First-principles data

RuB2 (Pmmn), neutral Ru vacancy, 24-atom cell, Ru-rich by r2SCAN+rVV10 (remark: doubtful: it includes the strain energy of another functional's geometry) -> E_form 4.4 eV
ordered In0.25Ga0.75S (P3m1, No. 156), neutral Ga vacancy (V_Ga) (site 2 of 3), pure-element reservoirs, 32-atom supercell by r²SCAN (remark: doubtful: it includes the strain energy of another functional's geometry) -> E_form 3.6 eV
GeSi3TaTi3 (Pmm2, No. 25), neutral Si-on-Ti antisite (Si_Ti) (site 3 of 3), pure-element reservoirs, 32-atom supercell by PBEsol (remark: doubtful: it includes the strain energy of another functional's geometry) -> E_form 1.3 eV
Ge4Si3 (Cm), neutral Si vacancy (site 5 of 6), 42-atom cell, Ge-rich by PET-MAD-S 1.6 (machine-learned potential) -> E_form 2.9 eV
tetragonal lead titanate, neutral O vacancy (V_O) (next to 1 Ti), pure-element reservoirs, 30-atom supercell by PBEsol -> E_form 5.0 eV
Se4Te2Zr3 (P3m1, No. 156), neutral Se vacancy (V_Se) (site 3 of 4), pure-element reservoirs, 36-atom supercell by LDA (remark: doubtful: it includes the strain energy of another functional's geometry) -> E_form 3.8 eV
ZrTiO4 (P21/m), neutral O vacancy (site 3 of 4), 24-atom cell, from the pure elements by PBE (remark: doubtful: it includes the strain energy of another functional's geometry) -> E_form 5.0 eV
hcp Y (P63/mmc), neutral Y interstitial, 36-atom cell, from the pure elements by PBEsol -> E_form 2.6 eV
SnS2, neutral S vacancy in a sheet, 36-atom cell, Sn-rich by PBE (remark: doubtful: it includes the strain energy of another functional's geometry) -> E_form 1.0 eV
WMoSSe3 (P3m1), neutral S vacancy, 24-atom cell, from the pure elements by PBE+D3(BJ) -> E_form 3.8 eV
ordered Si0.5Ge0.5 (Imm2, No. 44), neutral Ge-on-Si antisite (Ge_Si), 32-atom supercell, Ge-rich conditions by LDA (remark: doubtful: it includes the strain energy of another functional's geometry) -> E_form 0.2 eV
Sb2STe2 (P3m1), neutral Sb vacancy (site 5 of 6), 45-atom cell, from the pure elements by r²SCAN (remark: doubtful: it includes the strain energy of another functional's geometry) -> E_form 1.4 eV
ordered MgGe0.5Si0.5N2 (Pc, No. 7), neutral Ge-on-Mg antisite (Ge_Mg) (site 2 of 2), pure-element reservoirs, 32-atom supercell by PBEsol (remark: doubtful: it includes the strain energy of another functional's geometry) -> E_form 3.9 eV
monoclinic hafnium oxide (P21/c, No. 14), neutral O vacancy (V_O) (3-fold site), 24-atom supercell, Hf-rich conditions by PBE -> E_form 1.1 eV
ordered Sn0.125Si0.375Ge0.5 (Amm2, No. 38), neutral native Si interstitial (Si_i), pure-element reservoirs, 32-atom supercell by PBE -> E_form 3.0 eV
ordered In0.125Ga0.75Al0.125N (Pm, No. 6), neutral native In interstitial (In_i), pure-element reservoirs, 32-atom supercell by PET-OMat-S (machine-learned potential) -> E_form 8.6 eV